| crystal | theory | remark | result |
|---|---|---|---|
| step in which adsorbed CHCCHCHCCH2C and adsorbed O react to give adsorbed CCH2CCHCHCC and adsorbed OH on Ir(100) | harmonic transition-state theory on r2SCAN+rVV10//rev-vdW-DF2 | the same calculation in rev-vdW-DF2 missed its lab check on barriers | log10 of the forward rate constant in site⁻¹ s⁻¹ at 200 °C and unit coverages -0.9; log10 of the forward rate constant in site⁻¹ s⁻¹ at 300 °C and unit coverages 1.6; log10 of the forward rate constant in site⁻¹ s⁻¹ at 400 °C and unit coverages 3.4; base-10 logarithm of the per-site reverse rate constant in s⁻¹ at 300 °C and unit coverages 3.1 |
| CH3CHCC* dissociation to CH3CCC* + H* on the CoSi2(110) surface exposing both Co and Si | harmonic transition-state theory on optB88-vdW//rev-vdW-DF2 | the same calculation in rev-vdW-DF2 missed its lab check on barriers | log10 of the rate constant of the forward reaction in s⁻¹ at 200 °C 6.2; log10 of the rate constant of the forward reaction in s⁻¹ at 300 °C 7.4; log10 of the rate constant of the forward reaction in s⁻¹ at 400 °C 8.3; base-10 logarithm of the per-site reverse rate constant in s⁻¹ at 300 °C and unit coverages 6.9 |